Experimentally, WTe2 (Pmn21) has a density of 9.43 g/cm³. rev-vdW-DF2 gives 2H-WTe2 [#194] a lattice constant a of 3.540 Å, a lattice constant c of 14.17 Å, a density of 9.481 g/cm³, a mean distance to the nearest neighbour of 2.734 Å and a mean spacing of the layers of 7.085 Å.
DFT-LDA gives an orthorhombic NiSi(001) slab [#62] (13.8 Å film) (remark: doubtful: it includes the strain energy of another functional's geometry) a surface energy of 2.23 J/m².
DFT (PBE) predicts that the (10-10) surface of MgTe [P6422] (14.2 Å film) has a surface energy of 0.32 J/m².
SevenNet-0 (machine-learned potential) predicts that a scheelite-type YCrO4(001) slab (11.1 Å film) has a surface energy of 0.47 J/m².